Simulation summary

We ran PET-MAD-S 1.6 (machine-learned potential) on In$_{2}$Al$_{3}$P$_{3}$S$_{3}$ (Pmm2) and found that its formation enthalpy is -0.8 eV per atom.
We ran MS1 on Hf6TiN7 (I4/mmm) (remark: doubtful: it includes the strain energy of another functional's geometry) and found that its formation enthalpy is -1.7 eV per atom.
We ran PBEsol on Mn$_{2}$CoZn (F$\bar{4}$3m) (remark: doubtful) and found that its formation enthalpy is 0.0 eV per atom.
When Rh$_{8}$Al (I4/mmm) is calculated with vdW-DF2 (remark: doubtful: it includes the strain energy of another functional's geometry), the formation enthalpy is -0.1 eV per atom.